First-principles data

1. (101) surface of α-cristobalite SiO2 with 4.9 Q³ silanols/nm², band of the bend of OH bonded to Si (the 3rd highest in wavenumber of 3 such; 3 modes per cell) at the reacting site after the step O-H* + Hf(OMe)4 → O-Hf(OMe)3* + MeOH, 1.6 nm² cell: DFT (PBEsol) (remark: not checked against measurements; the product may have lower forms) infrared intensity per cell for polarization perpendicular to the surface 32 km/mol